the (001) tetragonal palladium phosphide Pd8P surface (space group #129) was studied in r2SCAN, where its surface energy equals 1.48 J m⁻².
Within r2SCAN, the (10-11) hexagonal intermetallic YAgSn surface (space group #186) is found to have a surface energy of 1.33 J m⁻².
Within r²SCAN+rVV10, the (001) tetragonal cesium calcium tin chloride Cs3CaSnCl7 surface (space group #107) (alternative termination) is found to have a surface energy of 0.16 J m⁻².
the (100) monoclinic palladium phosphide PdP2 surface (space group #15) was studied in r2SCAN, where its surface energy equals 1.13 J m⁻².
Within r²SCAN+rVV10, the (10-10) hcp Cd surface is found to have a surface energy of 0.78 J m⁻². When Cd (phase not stated) is measured, the mean surface energy is 0.675 J/m² (563 to 573 K).
Within r2SCAN, the (0001) trigonal intermetallic Cs2Pd2Pt surface (space group #164) is found to have a surface energy of 0.06 J m⁻².
The (10-14) surface of Cu3Ga4Al (space group R-3m) was studied in r2SCAN, where its surface energy equals 0.96 J m⁻².
The (110) surface of LiPtGa2 (space group Fm-3m) was studied in PBE, where its surface energy equals 0.79 J m⁻².
The (0001) surface of Sc2Ti8As11 (space group P-6m2) was studied in r2SCAN, where its surface energy equals 0.64 J m⁻².
the (100) tetragonal intermetallic PdHg2 surface (space group #123) (alternative termination) was studied in r2SCAN, where its surface energy equals 0.60 J m⁻².
The (100) surface of BaGa2SiTe6 (space group I222) was studied in r²SCAN+rVV10, where its surface energy equals 0.32 J m⁻².
Within r²SCAN+rVV10, the (110) cubic intermetallic Pb3Sn surface (space group #221) is found to have a surface energy of 0.49 J m⁻².
The (110) surface of WOSe2 (space group P4/mbm) was studied in r²SCAN+rVV10, where its surface energy equals 0.71 J m⁻².
The (10-11) surface of Ba2Pd3Tl (space group R-3m) was studied in r2SCAN, where its surface energy equals 0.41 J m⁻².
The (10-10) surface plane of breithauptite (NiSb) (spin-restricted) was studied in PBE, where its surface energy equals 0.77 J m⁻².
the (10-13) hexagonal calcium copper antimonide CaCuSb surface (space group #194) was studied in r²SCAN+rVV10, where its surface energy equals 1.07 J m⁻².
Within r2SCAN, the (021) orthorhombic strontium rhodium boride Sr2Rh5B4 surface (space group #69) is found to have a surface energy of 1.67 J m⁻².
Within PBE, the (110) L12 Zr3In surface is found to have a surface energy of 1.74 J m⁻².
Within r²SCAN+rVV10, the (001) surface of Hf2Pd (space group I4/mmm) is found to have a surface energy of 2.06 J m⁻².
The (011) surface of Zr12P13Se11 (space group Pmm2) was studied in r²SCAN+rVV10, where its surface energy equals 0.94 J m⁻².
the (11-20) hexagonal lithium platinum boride LiPt3B surface (space group #189) was studied in r2SCAN, where its surface energy equals 1.16 J m⁻².
Within PBE, the (101) surface of BaAg2Si2 (space group I4/mmm) is found to have a surface energy of 0.74 J m⁻².
the (100) TlSe-type InGaTe2 surface was studied in r²SCAN+rVV10, where its surface energy equals 0.31 J m⁻².
the (10-11) rhombohedral thallium molybdenum sulfide TlMo6S8 surface (space group #148) was studied in r2SCAN, where its surface energy equals 0.36 J m⁻².
Within r²SCAN+rVV10, the (100) surface of Ca3Ir4Ge4 (space group I-43m) is found to have a surface energy of 1.67 J m⁻².
The (211) surface of Ir2AlSi (space group Fm-3m) was studied in r2SCAN (remark: perhaps lowered by a distortion), where its surface energy equals 0.69 J m⁻².
Within r²SCAN+rVV10, the (100) tetragonal thorium platinum germanide ThPtGe3 surface (space group #107) is found to have a surface energy of 0.89 J m⁻².
Within r2SCAN, the (0001) rhombohedral intermetallic Ba2Sr2Pd11Cd2 surface (space group #166) is found to have a surface energy of 0.30 J m⁻².
Within r²SCAN+rVV10, the (100) orthorhombic intermetallic LiRhBi surface (space group #62) (alternative termination) (remark: perhaps lowered by a distortion) is found to have a surface energy of 0.68 J m⁻².
the (331) cubic intermetallic Hf2ReAl surface (space group #225) was studied in r²SCAN+rVV10, where its surface energy equals 2.42 J m⁻².
Within r²SCAN+rVV10, the (210) surface of rock-salt InN (space group Fm-3m) is found to have a surface energy of 1.63 J m⁻².
the (001) monoclinic gallium aluminum oxide GaAl3O6 surface (space group #8) was studied in r2SCAN, where its surface energy equals 1.70 J m⁻².